Simulation summary

Crystal & Case & Theory & Effective coordination of Ce atoms & Mean bond length at Ce sites [Å] & Effective coordination of Hf atoms & Mean bond length at Hf sites [Å] & Effective coordination of Zr atoms & Mean bond length at Zr sites [Å] \\
\hline
antipolar o-Hf0.5Zr0.5O2 (Pbca) with Ce substituted at 12.5% of the cation sites & in-plane cell vectors of the polar phase's (111) plane scaled by +2% biaxial strain, own orientation of lowest energy, one special quasi-random Hf14Zr14Ce4O64 cell & r2SCAN+rVV10 & 6.8 & 2.284 & 6.8 & 2.155 & 6.8 & 2.167 \\